DFT results

Q: What does r2SCAN meta-GGA give for oxygen on a lattice site (O_Ge) in diamond-cubic germanium (No. 227) (at the measured lattice, charge -2, Cs symmetry, local vibrational mode: the highest of 2, an asymmetric Ge-O-Ge stretch)?
A: The proportion of the vibrational mode's kinetic energy localised on the oxygen of the defect is 0.91, the fraction of the mode's kinetic energy on a Ge atom 1.82 Å from the defect's O atom (larger fraction of 2 such atoms) is 0.04, the squared amplitude of the normalised mass-weighted eigenvector on a Ge atom 1.82 Å from the defect O, smaller of 2 such values is 0.04 and the vibration angle of the defect's O atom from a ⟨110⟩ direction is 0 deg.

Task: estimate the r2SCAN meta-GGA result for the sulfur–hydrogen complex (S_O–Hᵢ) in monoclinic hafnium dioxide (No. 14) (charge +1, at a 3-fold site of O, C1 symmetry, local vibrational mode: the 2nd highest of 2, a bend or wag of H across its bond to O).
Answer: proportion of the vibrational mode's kinetic energy localised on the hydrogen of the defect 0.86 and fraction of the mode's kinetic energy on one O atom 0.97 Å from the defect H atom 0.08

Task: estimate the r2SCAN meta-GGA result for the aluminum–hydrogen complex (Al_Zr–Hᵢ) in monoclinic zirconium oxide (charge -2, C1 symmetry, local vibrational mode: the highest of 3).
Answer: proportion of the vibrational mode's kinetic energy localised on the hydrogen of the defect 0.97

Q: What does r2SCAN meta-GGA give for the nitrogen self-interstitial (Nᵢ) in beta-silicon nitride (charge 0, C1 but nearly Cs symmetry, local vibrational mode: the 2nd highest of 2, an asymmetric Si-N-Si stretch, in a phonon gap)?
A: The fractional contribution to the kinetic energy of the mode from one nitrogen atom located 1.32 Å from the defect nitrogen is 0.34, the proportion of the vibrational mode's kinetic energy localised on the nitrogen of the defect is 0.25, the fraction of the mode's kinetic energy on a Si atom 1.82 Å from the defect's N atom is 0.14, the fraction of the mode's kinetic energy on a Si atom 1.68 Å from the defect's N atom is 0.07 and the angle between the c axis and the displacement of the defect N atom is 89 deg.

Task: estimate the r2SCAN meta-GGA result for the calcium–hydrogen complex (Ca_Al–Hᵢ) in alpha-aluminium oxide (charge +2, C1 symmetry, local vibrational mode: the highest of 2, mainly a stretch of O-H).
Answer: proportion of the vibrational mode's kinetic energy localised on the hydrogen of the defect 0.94, fraction of the mode's kinetic energy on one O atom 0.99 Å from the defect H atom 0.06 and angle between the c axis and the displacement of the defect H atom 39 deg

Q: What does r2SCAN meta-GGA give for the silicon self-interstitial (Siᵢ) in alpha-quartz silicon dioxide (No. 154) (charge +2, C1 symmetry, local vibrational mode: the highest of 3 found about its light atoms, mostly of atoms other than the defect's Si, in a phonon gap) (remark: further local modes may be missing)?
A: The fraction of the mode's kinetic energy on one O atom 1.61 Å from the defect Si atom is 0.33, the kinetic energy fraction of the mode localized on an O atom near the defect is 0.20, the fraction of the mode's kinetic energy on one O atom 2.00 Å from the defect Si atom is 0.10, the proportion of the vibrational mode's kinetic energy localised on the silicon of the defect is 0.06 and the kinetic energy fraction of the mode localized on a Si atom near the defect is 0.04.

Q: What does r2SCAN meta-GGA give for the hydrogen–oxygen complex (Hᵢ–Oᵢ) in β-gallia (charge -1, C1 but nearly Cs symmetry, local vibrational mode: the 2nd highest of 5, a bend or wag of H across its bond to O)?
A: The proportion of the vibrational mode's kinetic energy localised on the hydrogen of the defect is 0.95.

Q: What does r2SCAN meta-GGA give for interstitial C next to interstitial O in diamond cubic Si (Fd-3m) (charge 0, Cs symmetry, local vibrational mode: the 4th highest of 5, mostly of atoms other than the defect's C and O)?
A: The fraction of the mode's kinetic energy on a Si atom 1.78 Å from the defect's C atom (larger fraction of 2 such atoms) is 0.49, the fraction of the mode's kinetic energy on a Si atom 1.76 Å from the defect's C atom is 0.20, the proportion of the vibrational mode's kinetic energy localised on the oxygen of the defect is 0.09, the squared amplitude of the normalised mass-weighted eigenvector on a Si atom 1.78 Å from the defect C, smaller of 2 such values is 0.07 and the fraction of the mode's kinetic energy on a Si atom 1.75 Å from the defect's O atom is 0.03.

Q: What does r2SCAN meta-GGA give for the carbon–vacancy complex (C_S–Vac_S) in 2H-molybdenum(IV) sulfide (2H polytype, at the measured lattice, charge -2, C3v symmetry, local vibrational mode: the 2nd highest of 2)?
A: The proportion of the vibrational mode's kinetic energy localised on the carbon of the defect is 0.67, the maximum kinetic energy distribution (KED) fraction among the 3 molybdenum atoms 1.97 Å from the defect's carbon is 0.07, the 2nd highest kinetic energy distribution (KED) fraction among the 3 molybdenum atoms 1.97 Å from the defect's carbon is 0.07, the mode KE fraction on one Mo at 1.97 Å from defect C (3rd highest of 3 values) is 0.07 and the angle between the c axis and the displacement of the defect C atom is 0 deg.

Task: estimate the r2SCAN meta-GGA result for a hydrogen interstitial defect (Hᵢ) in cubic indium sesquioxide (charge +1, C1 symmetry, local vibrational mode: the 2nd highest of 4, a bend or wag of H across its bond to O).
Answer: proportion of the vibrational mode's kinetic energy localised on the hydrogen of the defect 0.96 and vibration angle of the defect's H atom from a ⟨100⟩ direction 26 deg

Task: estimate the r2SCAN meta-GGA result for the carbon–fluorine complex (C_Si–F_C) in 4H-silicon carbide (4H polytype, charge +3, Cs symmetry, local vibrational mode: the highest of 2).
Answer: proportion of the vibrational mode's kinetic energy localised on the carbon of the defect 0.54, kinetic-energy fraction of the mode carried by the higher-contributing of 2 C atoms 1.52 Å from the defect's C 0.15, fraction of the mode's kinetic energy on a C atom 1.52 Å from the defect C (smaller fraction of 2 such atoms) 0.13, fraction of the mode's kinetic energy on one C atom 1.53 Å from the defect C atom 0.06 and angle between the c axis and the displacement of the defect C atom 87 deg

Q: What does r2SCAN meta-GGA give for the nitrogen–vacancy complex (N_O–Vac_In) in IGZO (No. 10) (Ga and Zn ordered in rows, charge +4, C1 symmetry, local vibrational mode: the highest of 5) (remark: the structure may be metastable in r2SCAN)?
A: The proportion of the vibrational mode's kinetic energy localised on the nitrogen of the defect is 0.71, the fraction of the mode's kinetic energy on one O atom 1.23 Å from the defect N atom is 0.21 and the fraction of the mode's kinetic energy on one O atom 1.24 Å from the defect N atom is 0.08.